Simulation summary

crystal; space group; system; method; remark; result
rock-salt YbS; Fm-3m; (111) surface, ending in S over Yb and, on the other side, ending in Yb over S; DFT-r2SCAN; -; "mean surface energy γ 2.09 J m⁻²; directionally averaged mean tensile surface stress f -0.3 N/m"
YSi2; P6/mmm; dilute As dopant; DFT-r2SCAN; "it replaces Si; with a chemical potential of 0.0 eV for the replaced atom"; enthalpy of dissolution of the solute from its elemental form 0.01 eV
ordered Mg0.5Cd0.5O; R3m; cadmium self-interstitial (Cd_i); r²SCAN with HSE06 band edges; further charges may be stable; "no. of unpaired e⁻ (charge +2) 0.00; no. of unpaired e⁻ (charge +1) 1"
TiVN2; P4/mmm; dilute Pd dopant; DFT-r2SCAN; it replaces V; "ΔH_soln (at solute saturation) 3.41 eV; volume change ΔV 3.7 Å³ per solute atom; impurity moment μ_imp 0.2 μB"